Calculated properties

crystal & symmetry & method & result \\
\hline
Cu3VSe3Te & R3m & DFT-PBEsol & C$_{13}$ 28.12 GPa; C$_{33}$ 69.79 GPa; C$_{44}$ 26.93 GPa; VRH Poisson's ratio 0.258; longitudinal sound velocity v$_{l}$ (polycrystalline) 3.522 km/s; transverse acoustic velocity v$_{T}$ in polycrystalline form 2.012 km/s \\
CaScAu$_{2}$Pb$_{2}$ & P$\bar{3}$m1, trigonal & DFT-HSE06 & lowest optical phonon frequency at Γ (imaginary shown as negative) 43.17 1/cm \\